Computed values

Formula	Symmetry	Functional	Remark	Result
Zn4MnSe5	I-4	r²SCAN+rVV10	-	average Bader volume of Zn 14.5 Å^3; average Bader volume of Mn 15.2 Å^3; average Bader volume of Se 31.2 Å^3
BaNi2Al9	P6/mmm	DFT (r2SCAN)	-	average Bader volume of Ba 27.0 Å^3; average Bader volume of Ni 32.1 Å^3; average Bader volume of Al 13.6 Å^3
AgPtIO6	P-31c	DFT (r2SCAN)	-	n(O 2p) per atom summed over filled states 4.8; band center ε_2p − E_VBM of occupied O states -4.06 eV
CaTc2O8	P-3m1	r²SCAN+rVV10	-	energy offset between the first and second valence bands 0.00 eV
ordered ScIr2Ga0.5Al0.5	P4/mmm	DFT (r2SCAN)	-	enthalpy of formation -0.98 eV atom⁻¹
MgGaVO4	P4122	r²SCAN+U	-	d_NN(Ga–O) 1.87 Å; d_NN(V–O) 1.99 Å; d_NN(Mg–O) 2.04 Å
Au4GaBi2Sb	P2/m	DFT (r2SCAN)	-	n(Bi 6s) per atom summed over filled states 1.9; occupied Bi 6s band center relative to the Fermi level -10.98 eV; n(Bi 6p) per atom summed over filled states 3.1; occupied Bi 6p band center relative to the Fermi level -3.20 eV; n(Sb 5s) per atom summed over filled states 1.8; occupied Sb 5s band center relative to the Fermi level -9.36 eV
magnesium dimolybdate (MgMo2O7)	P2_1/c	r²SCAN shifted to the HSE06 gap	the DFT code lacked the memory to interpolate this spectrum, and summed it over its coarse mesh of k-points alone, so its values can be far off	refractive index for 589 nm light polarised parallel to the a-axis 1.89; n (E ∥ b, λ = 589 nm) 1.97; refractive index along c* at a wavelength of 589 nm 1.98
Ge7Si9	Pm	hybrid DFT (HSE06)	-	calculated direct band gap 1.15 eV; calculated band gap in the presence of spin-orbit coupling 0.94 eV
Rb3CaPb2Br9	P-3m1	r²SCAN+rVV10	-	m_h* (ab plane) 0.81 m0; hole effective mass along the c axis 0.50 m0
lithium peroxide (Li2O2)	R3m	DFT (r2SCAN)	-	n(O 2p) per atom summed over filled states 4.7; band center ε_2p − E_VBM of occupied O states -3.38 eV
Ba4Y2Cu5FeO14	Cmmm	r²SCAN+U	-	5d-projected local density of states at the Fermi level per eV per barium atom 0.013; 4d-projected local density of states at the Fermi level per eV per yttrium atom 0.007; 3d-projected local density of states at the Fermi level per eV per copper atom 0.14; 3d-projected local density of states at the Fermi level per eV per iron atom 0.091; 2p-projected local density of states at the Fermi level per eV per oxygen atom 0.24